Simulation summary

crystal; symmetry; case; functional; remark; result
NiCuAl2; P4/mmm, #123; +1% (100) biaxial strain, out-of-plane dimension fixed; DFT (PBEsol); -; "DOS near EF (about ±0.2 eV) 0.225 states/eV per atom; average vF 9.226 10⁵ m/s; strain energy 2.497 meV/atom; mean in-plane stress σ∥ (positive = tensile) 3.128 GPa"
WTiSSe3; P3m1, #156; -; DFT-LDA; -; DOS near EF (about ±0.2 eV) 0.264 states/eV per atom
ZrCu; P-6m2, #187; -; DFT (PBE); -; "DOS near EF (about ±0.2 eV) 0.970 states/eV per atom; average vF 3.376 10⁵ m/s"
AuAg3In2; P-6m2, #187; +1.2% equibiaxial strain in (0001); r²SCAN+D3(BJ); -; DOS near EF (about ±0.2 eV) 0.212 states/eV per atom
In2PtBi2; C2/c, #15; +3.6% equibiaxial strain in (001); DFT (PBEsol); doubtful; DOS near EF (about ±0.2 eV) 0.542 states/eV per atom
VMoSSe3; P3m1, #156; -; DFT-LDA; -; "DOS near EF (about ±0.2 eV) 0.478 states/eV per atom; spin polarization near the Fermi level -8.50 %; largest atomic spin magnetic moment 0.378 μ_B"
cubic perovskite SrNbO3; -; +0.5% equibiaxial strain in (001); DFT (r2SCAN); -; "DOS near EF (about ±0.2 eV) 0.245 states/eV per atom; strain energy 0.664 meV/atom; mean in-plane stress σ∥ (positive = tensile) 1.893 GPa"
MoW; P4/mmm; -; DFT (PBEsol); -; "DOS near EF (about ±0.2 eV) 0.809 states/eV per atom; average vF 6.664 10⁵ m/s"